Formula	Case	Functional	Remark	Result
a Si dangling bond (backed by three Si) near the interface of HfSiO4 on Si(001)	0.6 Å into the Si from interface 1, the upper (001) face of Si against HfSiO4, total charge 0, reaction: Si• + H2O → Si-OH + H	LC-ωPBE	one path at one site in one model; the released atom ends up bonded, not free; an end point may not be fully relaxed; the path dips below its start; the reactants have a lower arrangement; not checked against measurements	initial-state energy relative to the isolated neutral dangling bond and gas-phase H₂O 0.02 eV
a Si dangling bond (backed by three O) near the interface of SiO2 on Si0.5Ge0.5(001) strained to Si	3.6 Å into the amorphous SiO2 from interface 2, total charge 0, reaction: Si• + H2O → Si-OH + H	RPBE	one path at one site in one model; an end point may not be fully relaxed; the path dips below its start; not checked against measurements	initial-state energy relative to the isolated neutral dangling bond and gas-phase H₂O -0.01 eV
a Si dangling bond (backed by three N) near the interface of Si3N4 on the polar faces of GaN	1.0 Å into the amorphous Si3N4 from interface 2, the N face, (000-1), of GaN against Si3N4, total charge 0, reaction: Si• + H2O → Si-OH + H	HSE	one path at one site in one model; the released atom ends up bonded, not free; not checked against measurements	initial-state energy relative to the isolated neutral dangling bond and gas-phase H₂O 0.71 eV; transition-state energy relative to the isolated neutral dangling bond and gas-phase H₂O 1.02 eV
near-interface Ge dangling bond backed by three Ge, Al₂O₃ on Ge(001)	0.6 Å into the Ge from interface 2, the lower (001) face of Ge against Al2O3, total charge 0, reaction: Ge• + H2O → Ge-OH + H	r²SCAN+rVV10	one path at one site in one model; the bonds that change differ from those named; the released atom ends up bonded, not free; the start is hardly a minimum; not checked against measurements	initial-state energy relative to the isolated neutral dangling bond and gas-phase H₂O -0.71 eV